First-principles data

[r2SCAN+D4] cubic krypton (Fm-3m, #225) (remark: doubtful: it includes the strain energy of another functional's geometry): energy relative to the hcp structure = -1.60 meV/atom
[HSE06+D3] Xe (Im-3m): energy relative to the hcp structure = 4.52 meV/atom